Q: What does DFT-PBEsol give for SrCa2Cu9 (space group R-3m) (ε_biax = -3% in the (0001) plane)?
A: The calculated electronic band gap is 0.00 eV.

Q: What does BLYP give for Hf4NbFe5 (space group P4/mmm) (ferromagnetic)?
A: The average DOS within approximately ±0.4 eV of the Fermi level is 0.649 states/eV per atom, the spin polarization near the Fermi level is 33.11 % and the largest single-site spin moment (m_max) is 0.724 μB.

Q: What does DFT-r2SCAN give for CrZn3Se4 (space group P-43m) (ferromagnetic)?
A: The magnetic moment per atom is 0.50 μ_B/atom.

Q: What does DFT-r2SCAN give for tetragonal Cr2B (uniaxial strain ε = -1% along [001])?
A: The reflectance at 589 nm is 60.54 %, the 589 nm refractive index is 3.613, the k (589 nm) is 3.917, the 193 nm refractive index is 1.328 and the k (193 nm) is 2.540.

Task: estimate the r2SCAN+D3(BJ)-ATM result for H8NC3Cl (space group P21/c) (+2.4% uniaxial strain along [010]).
Answer: lowest zone-center optical phonon frequency (negative if imaginary) 32.31 cm^-1, average ε∞ 2.476 and polarization-averaged long-wavelength refractive index 1.574

Task: estimate the DFT (LDA) result for V4GaGe (space group P4/mmm).
Answer: heat of formation -0.31 eV atom⁻¹

Task: estimate the PET-OMAD-S (machine-learned potential) result for IrPt (space group I41/amd).
Answer: Voigt–Reuss–Hill shear modulus 146.4 GPa, Hill Young's modulus EH 377.0 GPa, c11 461.3 GPa, c12 218.6 GPa, c13 208.6 GPa and c33 468.0 GPa

Task: estimate the PET-OMat-S (machine-learned potential) result for K4AuCuAsP (space group Cm).
Answer: volume 28.6 Å^3/atom

Q: What does DFT-r2SCAN give for Co5Pd2Ni (space group R3m)?
A: The spin polarization near the Fermi level is -68.45 % and the largest single-site spin moment (m_max) is 2.026 μB.

Task: estimate the HSE12s result for ZrTiSnS6 (space group R3) (ε_biax = -1% in the (0001) plane).
Answer: calculated electronic band gap 1.37 eV

Task: estimate the PET-OMat-S (machine-learned potential) result for HgCd5S2Te4 (space group P3m1).
Answer: heat of formation -0.42 eV atom⁻¹

Task: estimate the r2SCAN+rVV10 result for Zr2WTiTe8 (space group C2/m) (ε_biax = -4.5% in the (100) plane).
Answer: average DOS within approximately ±0.4 eV of the Fermi level 0.517 states/eV per atom and average of the two in-plane principal stresses (tension taken as positive) -4.814 GPa

Task: estimate the optB86b-vdW result for TaTi2Se6 (space group C2/m) (-3.6% biaxial strain in the (001) plane, other dimensions held).
Answer: calculated electronic band gap 0.00 eV

Q: What does DFT-PBEsol give for ScGeTaO6 (space group P42nm)?
A: The me* is 1.03 mₑ.

Q: What does DFT-PBEsol give for NbMoCr3C2 (space group Cm) (uniaxial strain ε = +2% along [001])?
A: The volume is 10.6 Å^3/atom.

Task: estimate the HISS result for CuAu3Ag2In4Sn2 (space group Fmm2) (remark: doubtful).
Answer: average DOS within approximately ±0.4 eV of the Fermi level 0.341 states/eV per atom

Q: What does DFT-r2SCAN give for SrNiZnSi (space group R3m)?
A: The average DOS within approximately ±0.2 eV of the Fermi level is 0.533 states/eV per atom and the Fermi-surface average of vF is 4.893 10⁵ m/s.

Task: estimate the Stillinger-Weber (force field) result for 4H-ZnS (space group P63mc) (initialized in the P63mc phase).
Answer: energy per atom referenced to the P3m1 structure 0.01 meV/atom

Task: estimate the PET-MAD-S 1.6 (machine-learned potential) result for ZnAlInS2Te2 (space group C2).
Answer: lowest zone-center optical phonon frequency (negative if imaginary) 59.64 cm^-1

Q: What does DFT-PBEsol give for ZnCdHg4S2Se4 (space group Cm)?
A: The calculated electronic band gap is 0.00 eV.

Task: estimate the DFT-PBEsol result for Y3RhPd2Ga3 (space group P-62m).
Answer: heat of formation -0.90 eV atom⁻¹

Q: What does DFT-r2SCAN give for K2SnBrI3 (space group I4mm)?
A: The me* is 0.17 mₑ.

Task: estimate the DFT-r2SCAN result for BeSiP2 (space group Amm2).
Answer: volume 16.7 Å^3/atom

Task: estimate the DFT-HSE06 result for PtSi2 (space group Pnnm).
Answer: volume 15.7 Å^3/atom

Task: estimate the r2SCAN+D4 result for MgZnSiAl2 (space group I4mm).
Answer: volume 17.4 Å^3/atom

Task: estimate the PET-OMat-S (machine-learned potential) result for ordered Ge0.5Sn0.5Pb2C2 (space group I-4).
Answer: lowest zone-center optical phonon frequency (negative if imaginary) 64.03 cm^-1

Task: estimate the DFT (LDA) result for YV2Al4 (space group I4/mmm) (constrained to the YTi2Al4 lattice).
Answer: average DOS within approximately ±0.2 eV of the Fermi level 0.667 states/eV per atom

Task: estimate the MACE-MPA-0 (machine-learned potential) result for Cs2IrBr5 (space group P4/mmm).
Answer: lowest zone-center optical phonon frequency (negative if imaginary) -29.58 cm^-1

Q: What does DFT-r2SCAN give for Al4BN4P (space group R3m)?
A: The volume is 10.8 Å^3/atom.

Task: estimate the DFT-r2SCAN result for WAu2Ni2 (space group C2/m) (constrained to the WPt2Ni2 lattice).
Answer: average DOS within approximately ±0.2 eV of the Fermi level 0.576 states/eV per atom

Task: estimate the EAM (force field) result for CoPd5 (space group C2/m).
Answer: Voigt–Reuss–Hill shear modulus 58.09 GPa, Hill Young's modulus EH 159.1 GPa, polycrystalline Poisson's ratio ν (Hill average) 0.370, longitudinal sound velocity vl (polycrystalline) 4.941 km s⁻¹, speed of sound (shear waves, polycrystal) 2.247 km s⁻¹ and Debye characteristic temperature from elastic data 311.3 K

Task: estimate the MACE-MPA-0+D3(BJ) (machine-learned potential) result for NS2 (space group Im-3).
Answer: incompressibility 19 GPa